Calculated properties

| formula | symmetry | method | result |
|---|---|---|---|
| Na4PbSi2S6 | C2 | r²SCAN | electron eff. mass (7° off the (100) normal) 0.51 m₀; electron effective mass along the b axis 0.59 m₀; me* at 7° from c 2.0 m₀ |
| Cs3NaNp3S8 | R-3m | r²SCAN+rVV10 | in-plane electron effective mass m*ab 5.7 m₀ |
| TlNdMgCl₆ | P3̄1c | r²SCAN+rVV10 | in-plane electron effective mass m*ab 1.7 m₀; electron m* (∥ c) 3.5 m₀ |
| Ca4SiN4 | P21/c | r²SCAN | me* at 6° from c 0.45 m₀; electron effective mass along the b axis 0.62 m₀; electron eff. mass (6° off the (100) normal) 0.73 m₀ |